formula & symmetry & system & method & result \\
\hline
cubic Pd$_3$S$_4$ & Fd$\bar{3}$m, no. 227 & - & r2SCAN & average volume per atom 18.1 Å³/atom \\
PdAuPb4 & I422 & - & r2SCAN & total magnetic moment per atom 0.00 Bohr magnetons per atom \\
orthorhombic Sc$_2$LiO$_3$ & Cmmm, no. 65 & (110) facet & r2SCAN & surface energy 1.35 J/m^2 \\
rhombohedral HgSrS$_2$ & R$\bar{3}$m, no. 166 & - & HSE06 & calculated band-gap energy 3.22 eV \\
hawleyite (cadmium monosulfide) & - & temperature: 300 & derived from AMSET without the carriers' screening of phonons (r²SCAN's bands fitted to HSE06's, with spin-orbit coupling), and from the phonons' Boltzmann equation (r²SCAN+rVV10) & maximum p-type thermoelectric figure of merit at 900 K (κ$_L$ scaled from 300 K) 0.494 \\
hexagonal cadmium(II) telluride & - & - & phonons at Γ and the response to a field (r²SCAN+rVV10) & static dielectric constant used in AMSET 10.1; effective polar phonon frequency in energy units 21 meV \\
TlPbCuAs2S5 & P-1 & - & r²SCAN+rVV10 & formation energy per atom -0.37 eV per atom \\
zircon-type scandium orthovanadate & I4$_1$/amd, no. 141 & - & Boltzmann equation in r²SCAN & fraction of the phonon thermal conductivity carried by interband tunneling at 300 K (r2SCAN BTE) 19.40 %; κ$_L$,max/κ$_L$,min (r2SCAN, 300 K) 1.04; lowest directional κ$_L$ at 300 K (r2SCAN) 3.79 W/mK; r2SCAN average phonon linewidth-to-frequency ratio at 300 K 4.0 %; orientation-averaged phonon thermal conductivity at 300 K from r²SCAN Boltzmann transport calculations 3.90 W/mK \\
monoclinic Lu$_2$PbTe$_4$ & P2/m, no. 10 & - & strained cells' levels (r²SCAN, without spin-orbit coupling) & conduction-band deformation potential 1.9 eV \\
monoclinic Th$_3$PtTe$_2$ & C2/m, no. 12 & (001) facet & r²SCAN+rVV10 & surface energy 1.06 J/m^2 \\
rhombohedral LaTlSe$_2$ & R$\bar{3}$m, no. 166 & - & r2SCAN & formation energy per atom -1.67 eV per atom \\
monoclinic SnHgAg$_2$TeSe$_3$ & Cm, no. 8 & - & HSE06 & formation energy per atom -0.31 eV per atom \\